Simulation summary

| formula | space group | experiment | method | remark | E_f [eV per atom] |
|---|---|---|---|---|---|
| MgSc2Pd3 | P4/mmm | - | mBEEF | - | -0.97 |
| SrCu5 | F-43m | - | PBEsol+D3(BJ) | - | 0.10 |
| GaBNP | Pmc21 | - | HSE | doubtful: it includes the strain energy of another functional's geometry | -0.35 |
| AlNb2C2 | Immm | - | GGA-PBEsol | - | -0.27 |
| Pt2RhAl | P4/mmm | - | optB86b-vdW | - | -0.62 |
| RhCu7 | P4/mmm | - | r2SCAN+SOC | - | 0.01 |
| Zn3SiGe2P6 | C2 | - | HSE | - | -0.27 |
| YCu2GeP | I4mm | - | AM05 | - | -0.61 |
| ZrAu2Al | P63/mmc | - | HSE | - | -0.60 |
| Zr2MoWGe4Si4 | C222 | - | PET-OMat-S (machine-learned potential) | - | -0.31 |
| Ti2WAu | Ama2 | - | vdW-DF-cx | doubtful: it includes the strain energy of another functional's geometry | -0.22 |
| Mg2Os2P | P4/mbm | - | vdW-DF-cx | doubtful: it includes the strain energy of another functional's geometry | -0.15 |
| YCu5As | P4/mmm | - | r²SCAN | - | 0.11 |
| Hf2PdGa | Fm-3m | - | r²SCAN | - | -0.46 |
| tricopper silicide | Pmmm | Cu3Si (phase not stated): formation enthalpy -13.6 kJ/mol | GGA-PBEsol | - | -0.04 |
| Mg2BiSbO6 | R-3 | - | r2SCAN+D3(BJ) | - | -2.09 |
| PbSiO4 | C2221 | - | SCAN | doubtful: it includes the strain energy of another functional's geometry | -1.80 |
| Zr2Nb2SnGe | Cmcm | - | r²SCAN | - | -0.59 |
| ZnGa2S2Te2 | C2 | - | rVV10 | doubtful: it includes the strain energy of another functional's geometry | -0.55 |
| MoHf2C3 | P3m1 | - | OFR2 | - | -0.18 |
| SrGeN2O8 | C2/m | - | RPA@r2SCAN | - | -0.82 |
| Ba4Ca4GaSn3 | P1 | - | PET-OMAD-S (machine-learned potential) | - | -0.43 |
| Sc2HfRu3Si3 | Amm2 | - | HSE | - | -1.09 |
| Rb3AuC4N4 | R3c | - | HSE | doubtful: the cell isn't fully relaxed | -0.17 |